{"formula": "CeCrO2N", "sg": "Pnma", "xc": "r2SCAN", "largest altermagnetic splitting [eV]": 0.16, "mean altermagnetic splitting [eV]": 0.027, "lead of the best altermagnetic order over the best other [meV per magnetic atom]": 6.0}
{"formula": "V4Ru2N", "sg": "Fd-3m", "xc": "PBEsol", "formation energy [eV per atom]": -0.49}
{"formula": "magnesium selenite (MgSeO3)", "sg": "Pnma", "xc": "an optimally tuned hybrid (PBE-based, with a spin-orbit correction)", "theoretical excess of the least direct gap over the band gap, by the optimally tuned hybrid [eV]": 0.32}
{"formula": "Hg2CdSe3", "sg": "Imm2", "xc": "r²SCAN+rVV10", "shear modulus [GPa]": 13, "Young's modulus [GPa]": 36}
{"formula": "La2CuRhO6", "sg": "R-3", "case": "element: Cu", "xc": "PBEsol+U+V (U and V by linear response)", "largest moment of an atom by PBEsol+U+V [μB]": 0.78}
{"formula": "FeSiN2", "sg": "Cc", "xc": "r2SCAN", "shear modulus [GPa]": 105, "Young's modulus [GPa]": 270}
{"formula": "Cs4Co3F12", "sg": "R-3m", "xc": "r²SCAN+U", "density [g/cm³]": 4.32}
{"formula": "Sc3TiAs4", "sg": "P4/mmm", "xc": "r2SCAN", "density [g/cm³]": 5.10, "cohesive energy [eV/atom]": 4.95, "states at Fermi level [per eV per atom]": 0.333}
{"formula": "CaCdSn", "sg": "P6_3mc", "xc": "PBE", "theoretical band gap [eV]": 0.00}
{"formula": "AlP3O9", "sg": "C2/c", "xc": "r2SCAN", "formation energy [eV per atom]": -2.54}
{"formula": "SrFe2Se4", "sg": "I-4", "xc": "r2SCAN", "volume [Å³ per atom]": 27.6}
{"formula": "HoTiTa3C5", "sg": "R3m", "case": "no spin", "xc": "PBE", "formation energy [eV per atom]": -0.63}